Computed values

| Formula | Symmetry | Case | experimental value | Method | Remark | Result |
|---|---|---|---|---|---|---|
| Ta4Ru2C3N3 | P-62m | - | - | DFT (r2SCAN) | doubtful | density of states within about 0.4 eV of the Fermi level 0.538 states/eV per atom |
| VSnTe4 | P2/m | [100], [010] shear strain component = +0.75% | - | rVV10 | - | density of states within about 0.4 eV of the Fermi level 0.740 states/eV per atom; largest spin moment on one atom 1.210 μB; energy relative to the unstrained cell 0.042 meV/atom; shear stress 0.059 GPa |
| La7Ni3 | P63mc | - | - | DFT (r2SCAN) | - | density of states within about 0.4 eV of the Fermi level 1.024 states/eV per atom |
| Pd6GeSi5 | P4mm | - | - | DFT-PBE | - | density of states within about 0.4 eV of the Fermi level 0.247 states/eV per atom |
| Ru4IrCu3Al6 | Amm2 | [001], [010] shear strain component = +3% | - | DFT (r2SCAN) | - | density of states within about 0.4 eV of the Fermi level 0.452 states/eV per atom; energy relative to the unstrained cell 2.237 meV/atom; shear stress 1.793 GPa |
| TaSnPt2Te8 | P2/m | - | - | rev-vdW-DF2 | - | density of states within about 0.4 eV of the Fermi level 0.574 states/eV per atom |
| HfGe2VO8 | C222 | - | - | DFT-PBE | doubtful | density of states within about 0.4 eV of the Fermi level 0.281 states/eV per atom; spin polarisation near the Fermi level 98.99 % |
| TaNbN2 | Fdd2 | - | - | rSCAN | - | density of states within about 0.4 eV of the Fermi level 0.069 states/eV per atom |
| Si2CGe | P3m1 | - | - | DFT-PBEsol | - | density of states within about 0.4 eV of the Fermi level 0.188 states/eV per atom |
| Hf5TiN6 | P-3m1 | - | - | DFT-PBE | - | density of states within about 0.4 eV of the Fermi level 0.323 states/eV per atom |
| high-temperature Na2Ti3Cl8 | - | - | - | r2SCAN+rVV10 | - | density of states within about 0.4 eV of the Fermi level 0.434 states/eV per atom; spin polarisation near the Fermi level 99.98 %; largest spin moment on one atom 1.665 μB |
| MnFeTi4O8 | F-43m | (001)-plane biaxial strain: +2% | - | PBE+U | doubtful: the cells may be in different spin or electronic states, so their differences needn't come from the stated change | density of states within about 0.4 eV of the Fermi level 0.524 states/eV per atom; spin polarisation near the Fermi level -25.21 %; largest spin moment on one atom 4.422 μB |
| TaW3S8 | Cm | (100)-plane biaxial strain: -1% | - | DFT-PBE | doubtful | density of states within about 0.4 eV of the Fermi level 0.235 states/eV per atom |
| Mn3Co6Ga2Si | I4/mmm | (001)-plane biaxial strain: +0.5% | - | DFT-PBEsol | - | density of states within about 0.4 eV of the Fermi level 0.497 states/eV per atom; spin polarisation near the Fermi level 67.24 %; largest spin moment on one atom 2.804 μB; energy relative to the unstrained cell 0.471 meV/atom; mean in-plane stress, positive in tension 1.268 GPa |
| Hf4Ti3N7 | C2/m | -1% uniaxial strain along [010] | - | SCAN | - | density of states within about 0.4 eV of the Fermi level 0.358 states/eV per atom |
| SrSiSb | R3 | - | - | DFT-PBE | - | density of states within about 0.4 eV of the Fermi level 0.429 states/eV per atom |
| Al3Ta2N3O4 | I-4m2 | - | - | DFT-PBE | - | density of states within about 0.4 eV of the Fermi level 0.111 states/eV per atom |
| Mo3ReS8 | P-6m2 | (0001) in-plane biaxial strain of +3%, no out-of-plane cell relaxation | - | PBE+D3(BJ) | doubtful | density of states within about 0.4 eV of the Fermi level 0.256 states/eV per atom; spin polarisation near the Fermi level 18.37 %; largest spin moment on one atom 0.342 μB |
| Mo3Sb7 | Im-3m | at 2 GPa | - | AM05 | doubtful | density of states within about 0.4 eV of the Fermi level 0.717 states/eV per atom |
| Ti2CN | C2/m | C2/m order | - | SCAN | - | density of states within about 0.4 eV of the Fermi level 0.300 states/eV per atom |
| Fe2SSe | C222 | - | - | DFT (r2SCAN) | - | density of states within about 0.4 eV of the Fermi level 0.657 states/eV per atom; largest spin moment on one atom 3.110 μB |
| PtMo3Te8 | Pmm2 | - | - | rVV10 | - | density of states within about 0.4 eV of the Fermi level 0.395 states/eV per atom |
| Ga5AlN5P | P3m1 | at 4 GPa | - | DFT (LDA) | - | density of states within about 0.4 eV of the Fermi level 0.053 states/eV per atom |
| HfOs2 | P6_3/mmc | ε_[11-20] = +1.5%, uniaxial | - | DFT-PBE | - | density of states within about 0.4 eV of the Fermi level 0.909 states/eV per atom; energy relative to the unstrained cell 3.485 meV/atom; uniaxial stress, positive in tension 4.222 GPa |
| Ba3Hf2Te7 | I4/mmm | - | - | DFT-PBEsol | - | density of states within about 0.4 eV of the Fermi level 0.161 states/eV per atom |
| Au3NiSn4 | Pmma | - | - | LDA (VWN) | - | density of states within about 0.4 eV of the Fermi level 0.384 states/eV per atom |
| Ti4S5Se3 | P3m1 | P3m1 site ordering, fraction of unlike pairs = 10% | - | rev-vdW-DF2 | - | density of states within about 0.4 eV of the Fermi level 0.417 states/eV per atom |
| MnIrSi | Pnma | constrained to the MnCoSi lattice | - | DFT-PBEsol | - | density of states within about 0.4 eV of the Fermi level 0.713 states/eV per atom; spin polarisation near the Fermi level -10.72 %; largest spin moment on one atom 2.213 μB |
| HfCrSb2 | P-3m1 | +2% biaxial strain in the (0001) plane, other dimensions held | - | rSCAN | - | density of states within about 0.4 eV of the Fermi level 0.528 states/eV per atom; largest spin moment on one atom 3.353 μB |
| Ir11Ni | P-6m2 | - | - | optB88-vdW | - | density of states within about 0.4 eV of the Fermi level 1.336 states/eV per atom |
| MnPd2 | Pnma | - | ordered moment 4 μB (orthorhombic, powder, for Mn, sample with 32 at% Mn, neutron diffraction) | DFT-PBEsol | - | density of states within about 0.4 eV of the Fermi level 0.556 states/eV per atom; largest spin moment on one atom 3.738 μB |
| TiMoS3Se | P3m1 | (0001)-plane biaxial strain: -0.75% | - | DFT (LDA) | - | density of states within about 0.4 eV of the Fermi level 0.305 states/eV per atom |